hydroxylated m-HfO2(-111) with terminal and bridging OH coverages of 2.3 and 2.3 nm⁻², surface Hf atom (bonded to 6 O and H; 1.6 Å below the adsorbate-free surface's top heavy atom) beside the adsorbed product of the step O-Hf(NEtMe)3* → O-HfH(NEtMe)2* + MeN=CHMe (earlier: Hf(NEtMe)4 binds at O-H and loses NEtMe as HNEtMe), adsorbed at a surface density of 0.76 × 10¹⁴ per cm² by r²SCAN ΔSCF on r²SCAN+rVV10 geometries (remark: its lab check passed, but had no case like this; its calibration, in a metal, may not carry over; the product may have lower forms; less sure for a transition metal in a compound) → core-level Hf 4f7/2 binding energy (from the vacuum level of the adsorbate-free surface, calibrated to one measured line) 21.29 eV
single H adatom on the W(110) surface by transition-state theory on PBEsol with r²SCAN+rVV10's prefactor (remark: the same calculation in r2SCAN+rVV10 missed its lab check on barriers) → rate per path of hopping in the second easiest direction (25 °C) 4e+09 s⁻¹, rate per path of hopping in the second easiest direction (100 °C) 2.1e+10 s⁻¹, rate per path of hopping in the second easiest direction (250 °C) 1.4e+11 s⁻¹, rate per path of hopping in the second easiest direction (400 °C) 4.2e+11 s⁻¹
anatase titanium(IV) oxide, vanadium replacing titanium, ground-state structure at each charge state q by DD-r²SCAN (remark: the supercell may bias an open shell's anisotropy; not checked against measurements) → lowest principal value of the elastic dipole (positive if it expands the crystal) (charge 0) -3.3 eV, middle principal value of the elastic dipole (positive if it expands the crystal) (charge 0) -1.3 eV, highest principal value of the elastic dipole (positive if it expands the crystal) (charge 0) 0.4 eV
gaseous TiCl4(OMe2), name: tetrachloro(dimethyl ether)titanium by ωB97M-V//ωB97X-D3(BJ) → Ti 3d share of the extra electron's orbital in the relaxed anion 76 %, Cl 3p share of the extra electron's orbital in the relaxed anion 17 %, share of the extra electron's orbital in the relaxed anion that lies outside the free atoms' occupied shells 7 %, root-mean-square radius of the extra electron's orbital in the relaxed anion 1.3 Å
aluminum substituted on the zirconium site at the 180° domain wall on (010) in ferroelectric Pca2_1 ZrO2, no sign change of the tetragonal X2⁻ mode, polar layers in register, net charge -1, defect at fractional position (0, 0, 0) of the nonpolar parent, wall area 54 Å² per defect, wall migration by the shift-inside path (O stays in its cation tetrahedron) by r²SCAN on r²SCAN+rVV10 geometries (remark: not checked against measurements; the wall slides freely from some places; uncorrected for its images' field, which can attract the wall) → barrier for the wall to step through the defect (easier direction) 0.115 eV, barrier for the wall to step through the defect (harder direction) 0.252 eV, highest overall climb for the wall to pass the defect (easier direction) 0.489 eV, highest overall climb for the wall to pass the defect (harder direction) 0.490 eV
4-layer MoS2 nanosheet with AbA–BcB–CbC–AcA interlayer registry, stacking listed bottom to top, anions in uppercase by rev-vdW-DF2 (remark: not checked against measurements) → spacing between the facing atomic planes of layers 1 and 2 (from the bottom) 3.018 Å, spacing between the facing atomic planes of layers 2 and 3 (from the bottom) 3.039 Å, spacing between the facing atomic planes of layers 3 and 4 (from the bottom) 3.018 Å
yttrium monosilicide (YSi) (space group No. 63), Y_Si–V_Si defect complex by PBEsol + transition-state theory with r²SCAN vibrations (remark: the same calculation in r2SCAN missed its lab check on diffusion in compounds) → log10 of the defect's own diffusion coefficient in cm²/s at 300 °C (along c) -21.8
amorphous oxide with a metal composition of In:Ga:Zn = 2:1:2, Ga atom (neighbours O at 1.82, 1.86 and 1.89 Å; nearest metal Zn at 2.57 Å; 4.32 Å from the defect) with the most spin in its sphere at an O vacancy holding one H (charge 0; as H on metal; the missing O was bonded to 2 In and 2 Zn; nearest metals Zn at 1.9 Å, In at 2.1 Å, In at 2.3 Å, Zn at 2.4 Å and Ga at 2.7 Å) by HSE06 on r²SCAN geometries (remark: a learned potential made the glass; it may ionize in a larger cell; this form is never the stable one in HSE06) → net s spin on the atom (in its PAW sphere) 0.135 electrons, net p spin on the atom (in its PAW sphere) 0.125 electrons, net d spin on the atom (in its PAW sphere) 0.004 electrons
aqueous conversion of [Mn(C3H4N2)(OH)(H2O)4]⁺ (octahedral, sextet, ligand bound by 1 ring N, protonated at ring N) to [Mn(C3H3N2)(H2O)5]⁺ (octahedral, sextet, ligand bound by 1 ring N), balanced by liquid water; ligand, in any protonation state: pyrazole by LC-ωPBE-D3(BJ)/SMD//B3LYP-D4 with no outer waters (remark: not checked against measurements) → standard Gibbs energy change at 25 °C 5.9 kJ/mol
polar orthorhombic ZrO2 containing Si on 3.12% of cation sites and uncompensated V_O on 1.56% of O sites, zero external stress, single Zr31SiO63 SQS cell, concerted ferroelectric switching via tetragonal geometry by HSE06 on r²SCAN+rVV10 geometries → theoretical band gap (at the transition state) 2.1 eV
SiH3N(C(CH3)(NCH3))(CH3) adsorbed on Ru(10-15) by detailed balance with unit sticking on optB88-vdW//rev-vdW-DF2 (remark: the same calculation in rev-vdW-DF2 missed its lab check on binding energies) → log10 of the desorption rate constant in s⁻¹ (200 °C) -25.7, log10 of the desorption rate constant in s⁻¹ (300 °C) -17.5, log10 of the desorption rate constant in s⁻¹ (400 °C) -11.8
amorphous Ga-Zn mixed oxide with a molar Ga-to-Zn ratio of 1:2, Ga atom (bonded to 4 O; to 5 O without the defect; 3.87 Å from the defect) at an O vacancy holding one H (charge -1; as H on metal; the missing O was bonded to 2 Ga and 1 Zn; nearest metals Ga at 1.6 Å, Ga at 1.7 Å, Zn at 2.1 Å, Zn at 2.6 Å and Zn at 3.5 Å) by HSE06 on r²SCAN geometries (remark: such values missed their lab check; a learned potential made the glass; metals trap two of the electrons, and in HSE06 such forms are almost never as stable as charge +1) → quadrupole coupling C_Q of ⁷¹Ga 28.4 MHz
a-InGaZnO4 obtained at a quenching rate of 270 K ps⁻¹, O atom (bonded to 1 In, 1 Ga and 1 Zn; 3.57 Å from the defect) at an O vacancy holding one H (charge +1; as H on metal; the missing O was bonded to 2 In and 1 Zn; nearest metals Zn at 1.9 Å, In at 2.1 Å, In at 2.3 Å, Ga at 3.2 Å and Ga at 3.3 Å) by DFT (r2SCAN) (remark: such values missed their lab check; a learned potential made the glass) → quadrupole coupling C_Q of ¹⁷O 5.13 MHz, field-gradient asymmetry η 0.25
iridium monosilicide (IrSi) (space group No. 62), suspended (100)-oriented film, 0.55 nm in thickness,, atomic layers: 6, termination: Si on Ir (both surfaces), as-cut outer layer spacing: 1.00 Å by RPBE on rescaled r²SCAN geometries → density of states at the Fermi level 0.579 states/(eV atom)
gas-phase electron-impact dissociative ionization e + Si2H5Cl → SiH2Cl⁺ + SiH3 + 2e, parent molecule: chlorodisilane by B2GP-PLYP-D3(BJ)//ωB97X-D3(BJ) (remark: not checked against measurements) → thermochemical threshold energy at 0 K 11.02 eV
moly disilicide (MoSi2) (space group No. 139), Ru dissolved, rich limits from the elemental reference phases or the onset of spontaneous vacancy formation, neglecting secondary compound phases by RPBE on r²SCAN geometries (remark: the same calculation in r2SCAN missed its lab check; may not be converged with the cell's size; this route is in doubt) → equilibrium activation energy of diffusion by Mo vacancies, from its most stable site (Mo-rich) 9.19 eV, equilibrium activation energy of diffusion by Mo vacancies, from its most stable site (Si-rich) 7.81 eV
clean Mo(110) surface, reaction HfCl4 → HfCl4* (between the inhibitors) at a full inhibitor layer of trimethoxy(propyl)silane (bound by Si(nPr)(OMe)3 → SiC5H13O2* + CH2O* + ½ H2; 2.0 per nm²), less one molecule per cell,, cell footprint 1.54 nm², gas pressure set to 10 Pa by transition-state theory on optB88-vdW//r²SCAN+rVV10 (remark: not checked against measurements; from a constrained structure, not a true saddle; the top may be a constrained point on the way into the layer; with estimated vibrations) → Arrhenius activation energy of the reaction from the adsorbed state (250 °C) 1.86 eV, log10 of the rate constant of the reaction from the adsorbed state in s⁻¹ (250 °C) -4.4, log10 of the reverse rate constant in s⁻¹ (250 °C) -7.8, log10 of the reaction probability per collision (250 °C) -0.1
amorphous In-Ga-Zn oxide (In:Ga:Zn = 1:4:1), O atom (of a hydroxyl; neighbours Ga at 1.92 Å (which has 5 O), Ga at 2.02 Å (4 O); H at 0.969 Å; 0.97 Å from the defect) at interstitial H (charge -1; as a hydroxyl; nearest metals Ga at 2.4 Å, Ga at 2.5 Å, Ga at 2.9 Å, In at 3.1 Å and Ga at 3.3 Å) by LAK ΔSCF on r²SCAN geometries (remark: a learned potential made the glass; metals trap two of the electrons, and in HSE06 such forms are almost never as stable as charge +1; without the cell's charged background, about 0.2 eV higher per unit of positive charge) → core-level O 1s binding-energy shift (relative to its element's mean in the defect-free film) 0.61 eV
reaction Ni(CH2CHCH2)(Cp)* → Ni(CH2CHCH2)* + (Cp)* on Si-terminated NiSi2(111) by rev-vdW-DF2 (remark: this method missed its lab check; DFT didn't follow the whole path) → activation barrier from the adsorbed reactant 0.43 eV, energy of the transition state relative to the gas-phase reactant -1.28 eV
amorphous oxide with a metal composition of In:Ga:Zn = 1:2:1, Ga atom (bonded to 4 O; to 5 O without the defect; 3.21 Å from the defect) at interstitial H (charge +1; as a hydroxyl; nearest metals Zn at 2.4 Å, Ga at 2.4 Å, In at 2.4 Å, Ga at 2.8 Å and In at 2.8 Å) by DFT (r2SCAN) (remark: not checked against measurements; a learned potential made the glass; without the cell's charged background, about 0.2 eV higher per unit of positive charge; with the core hole its sign may differ) → initial-state Ga 1s binding-energy shift (relative to its element's mean in the defect-free film) 0.33 eV, initial-state Ga 1s binding-energy shift (relative to the same atom without the defect) 0.21 eV
Ti(NH)F2* → TiF2* + NH* on N/Ti-terminated TiN(100) by harmonic transition-state theory on rev-vdW-DF2 (remark: this method missed its lab check on barriers; the barrier may be too low, as DFT didn't follow the whole path) → log10 of the forward rate constant in s⁻¹ (200 °C) -14.2, log10 of the forward rate constant in s⁻¹ (300 °C) -9.6, log10 of the forward rate constant in s⁻¹ (400 °C) -6.4, log10 of the backward rate constant in s⁻¹ (300 °C, per site at unit coverages) 6.1
bare NiSi(010) surface, indexed in Pnma with b as the shortest axis, reaction BuSH → SBu* + H* (by S-H scission; BuSH = butanethiol), surface cell area 1.13 nm² by r²SCAN+rVV10 (remark: not checked against measurements; the slab has a lower form) → reaction energy (from the separated reactants to the adsorbed products) -2.49 eV
isolated neutral Al–Ir atom pair, lowest-energy electronic solution found, interaction potential in units of the bare nucleus–nucleus Coulomb energy by scalar-relativistic r²SCAN (remark: not checked against measurements) → screening function (0.25 Å apart) 0.163, screening function (0.3 Å apart) 0.125, screening function (0.35 Å apart) 0.0977, screening function (0.4 Å apart) 0.0779, screening function (0.45 Å apart) 0.0624, screening function (0.5 Å apart) 0.0501
amorphous SiO2 with 4.1 OH per nm², reaction O-[C3H9Si]* + Ru(acac)3 → O-Ru(acac)2* + [C3H9Si]acac (Ru(acac)3 = tris(acetylacetonato)ruthenium) at a full inhibitor layer of (dimethylamino)trimethylsilane (bound by SiMe3(NMe2) + H* → SiC3H9* + C2H7N; 2.8 per nm²), 1.45 nm² cell, gas at 10 Pa by transition-state theory on optB88-vdW//r²SCAN+rVV10 (remark: not checked against measurements; crowded by its periodic images; from a constrained structure, not a true saddle; one patch of a glass that a learned potential made; the final products' energy is unknown; the slab has a lower form; with estimated vibrations) → log10 of the net rate per site in s⁻¹, ignoring competing reactions (150 °C) -40.8, log10 of the net rate per site in s⁻¹, ignoring competing reactions (250 °C) -33.9, log10 of the net rate per site in s⁻¹, ignoring competing reactions (350 °C) -29.3
Si–O bond rupture in SiH3-OH on reaction with HF in aqueous medium, associative pathway, 3 additional explicit waters, etchant concentration 1 mol/L by ωB97M-V/SMD//B3LYP-D4 (remark: this method missed its lab check) → Gibbs energy of the reactant complex relative to the separated reactants (25 °C) 17.7 kJ/mol, Gibbs energy of the first intermediate relative to the separated reactants (adduct, 25 °C) 54.6 kJ/mol, Gibbs energy of the second intermediate relative to the separated reactants (adduct, 25 °C) 7.7 kJ/mol, Gibbs energy of the product complex relative to the separated reactants (25 °C) 6.6 kJ/mol
cobalt metal (Co) (space group No. 225), O_i migration, FM order, O2 atmosphere at 1 bar, ideal dilute solution model, compound phases excluded by RPBE + harmonic transition-state theory (remark: this method missed its lab check on diffusivities) → log10 of the permeability in atoms/(m s) (100 °C) 3.3, log10 of the permeability in atoms/(m s) (400 °C) 9.9, log10 of the permeability in atoms/(m s) (800 °C) 12.9
silicon (100)-(2×1) with a single fluorine on each dimer atom, etch step (*Si)2(*SiF)Si• + Cl2(g) → (*Si)2(*SiF)SiCl + Cl(g) (the dangling bond taking Cl from Cl2), 1.18 nm² supercell by r²SCAN+rVV10 (remark: without the halogen atom's spin-orbit coupling) → zero-point correction to the adsorption energy before reaction 0.02 eV
gas-phase reaction AuMe3(OH2) → AuMe3 + H2O by PBE0-D3(BJ) (remark: this method missed its lab check) → bond dissociation enthalpy at 298 K 60.2 kJ/mol, reaction entropy at 298 K and 1 bar 138 J/(mol K)
Hf on In's site with added H near the interface of amorphous Al2O3 on bixbyite In2O3(001), 3.7 Å into the bixbyite In2O3 from interface 1 by HISS (remark: one site in one model; not checked against measurements) → passivation reaction energy (negative if exothermic) exchanging atoms with H2 molecules (Fermi level at mid-gap of bixbyite In2O3) -1.08 eV
4H-carborundum, V_C-O_C associate, 4H polytype, charge 0, on the C site with 4 Si at 1.89 Å and the C site with 4 Si at 1.88 to 1.90 Å, atom: C with 4 Si at 1.85 to 1.92 Å, 3.0 Å from the defect by DFT (r2SCAN) (remark: the vacancy's electrons may be shared out unevenly) → Bader charge of C (ground state) -2.72 e, change in the Bader charge of C (from the perfect crystal) 0.01 e
an extra Ru atom in fluorosilicate glass (SiOF) with 7% F, charge -1, mean over cells' lowest sites by DFT (r2SCAN) (remark: this method missed its lab check; the glass is a bond-switching model) → distance from Ru to its nearest atom 1.97 Å
gas-phase reaction GaCl → Ga + Cl by a collision-limit estimate on PBE0-D3(BJ) (remark: not checked against measurements) → log10 of an upper bound on the high-pressure rate constant in s⁻¹ (200 °C) -35.8, log10 of an upper bound on the high-pressure rate constant in s⁻¹ (300 °C) -26.9, log10 of an upper bound on the high-pressure rate constant in s⁻¹ (400 °C) -20.7